We ran GGA-PBEsol on hexagonal Au₂In (P6₃/mmc, hexagonal) and found that its density of states within about 0.2 eV of the Fermi energy is 0.278 states/eV per atom. When cubic CoGaW₂ (Fm-3m, cubic) is calculated with r²SCAN, the density of states within about 0.2 eV of the Fermi energy is 0.951 states/eV per atom, the mean carrier speed at the Fermi energy is 3.813 10⁵ m/s, the degree of spin polarisation around E_F is -15.54 % and the maximum site-projected spin moment is 1.795 μB. We ran GGA-PBEsol on orthorhombic CaGe₂ (Cmmm, orthorhombic) and found that its density of states within about 0.2 eV of the Fermi energy is 0.367 states/eV per atom, its mean carrier speed at the Fermi energy is 7.715 10⁵ m/s and its energy relative to the P63mc phase is 91.12 meV/atom. When LaRh2Ge2 (I4/mmm) is calculated with GGA-PBE, the density of states within about 0.2 eV of the Fermi energy is 0.538 states/eV per atom. When tetragonal CaCu₂O₄Sr (P4/mmm, tetragonal) (-3% isotropic strain within the (110) plane) is calculated with GGA-PBEsol, the density of states within about 0.2 eV of the Fermi energy is 0.177 states/eV per atom, the total energy per atom referenced to zero strain is 19.75 meV/atom and the average of the two in-plane principal stresses (tension taken as positive) is -8.702 GPa. When orthorhombic MoN₅Nb₄ (Immm, orthorhombic) (using the ZrNb₄N₅ cell parameters) is calculated with GGA-PBEsol, the density of states within about 0.2 eV of the Fermi energy is 0.495 states/eV per atom. We ran r2SCAN+rVV10 on Al2NAs (R3m) (on the lattice of Al2NP) and found that its density of states within about 0.2 eV of the Fermi energy is 0.132 states/eV per atom. We ran r²SCAN on VO2F (P4/mmm) and found that its density of states within about 0.2 eV of the Fermi energy is 0.249 states/eV per atom and its mean carrier speed at the Fermi energy is 2.663 10⁵ m/s. When L10 FeNi (-2% uniaxial strain parallel to [110]) is calculated with GGA-PBE, the density of states within about 0.2 eV of the Fermi energy is 0.617 states/eV per atom, the mean carrier speed at the Fermi energy is 4.604 10⁵ m/s, the degree of spin polarisation around E_F is -26.55 %, the maximum site-projected spin moment is 2.542 μB, the total energy per atom referenced to zero strain is 1.578 meV/atom and the σ (uniaxial, tension positive) is -2.241 GPa. As measured, unstrained Fe0.5Ni0.5 (alloy, Fm-3m) has an ordered moment of 2.6 μB (for Fe, neutron diffraction and magnetometry). We ran AM05 on orthorhombic S₄SnZr (Cmmm, orthorhombic) and found that its density of states within about 0.2 eV of the Fermi energy is 0.086 states/eV per atom. We ran GGA-PBE on hexagonal Ga₂La (P6/mmm, hexagonal) and found that its density of states within about 0.2 eV of the Fermi energy is 0.536 states/eV per atom and its mean carrier speed at the Fermi energy is 4.705 10⁵ m/s. We ran RPBE on cubic CoNiW₂ (Fm-3m, cubic) (under 6 GPa pressure) (remark: doubtful) and found that its density of states within about 0.2 eV of the Fermi energy is 1.521 states/eV per atom and its mean carrier speed at the Fermi energy is 2.910 10⁵ m/s. We ran PBE+D3(BJ) on tetragonal AlCl₂Pd₃Zr₂ (I-4m2, tetragonal) (under 0.5 GPa pressure) and found that its density of states within about 0.2 eV of the Fermi energy is 0.533 states/eV per atom. We ran GGA-PBEsol on CdSnSb2 (R3m) (-3% biaxial strain in the (0001) plane) and found that its density of states within about 0.2 eV of the Fermi energy is 0.225 states/eV per atom, its mean carrier speed at the Fermi energy is 5.447 10⁵ m/s, its total energy per atom referenced to zero strain is 16.65 meV/atom and its average of the two in-plane principal stresses (tension taken as positive) is -2.560 GPa. When SiC3 (Pmm2) (at 2 GPa) is calculated with r²SCAN, the density of states within about 0.2 eV of the Fermi energy is 0.046 states/eV per atom. When ZrHfMoSi6 (P2) is calculated with GGA-PBEsol, the density of states within about 0.2 eV of the Fermi energy is 0.248 states/eV per atom. When monoclinic Ge₄Ir₃Pt (Pm, monoclinic) is calculated with GGA-PBEsol, the density of states within about 0.2 eV of the Fermi energy is 0.332 states/eV per atom. When AlP (P-6m2) is calculated with GGA-PBE, the density of states within about 0.2 eV of the Fermi energy is 0.308 states/eV per atom, the mean carrier speed at the Fermi energy is 11.30 10⁵ m/s and the energy relative to wurtzite is 480.9 meV/atom. We ran GGA-PBEsol on tetragonal MoS₆W (P4/mmm, tetragonal) and found that its density of states within about 0.2 eV of the Fermi energy is 0.619 states/eV per atom. When Ba3Cd2Bi3 (P-4m2) is calculated with GGA-PBE, the density of states within about 0.2 eV of the Fermi energy is 0.363 states/eV per atom. We ran GGA-PBE on trigonal Ir₂MoSi₆ (P-3m1, trigonal) (under 5 GPa pressure) and found that its density of states within about 0.2 eV of the Fermi energy is 0.339 states/eV per atom. We ran rSCAN on rhombohedral Cu₂MoO₆Re (R-3, rhombohedral) and found that its density of states within about 0.2 eV of the Fermi energy is 0.548 states/eV per atom. When HgZrNSb (P3m1) (on the lattice of HgTiNSb) is calculated with MS2 (remark: doubtful), the density of states within about 0.2 eV of the Fermi energy is 0.177 states/eV per atom. We ran GGA-PBEsol on tetragonal CoGe₂Ni₃Si₂ (P4mm, tetragonal) and found that its density of states within about 0.2 eV of the Fermi energy is 0.222 states/eV per atom.